DFT results

a cubic SrS(100)/cubic PbS(100) junction was studied in r²SCAN+rVV10 with HSE06 band edges (remark: this method missed its lab check), where its conduction offset (film less substrate) equals 1.48 eV.
P212121 BaGeO3(001) on I4/mmm Bi2O2Te(112) was studied in r²SCAN+rVV10 with HSE06 band edges, where its conduction offset (film less substrate) equals 1.95 eV.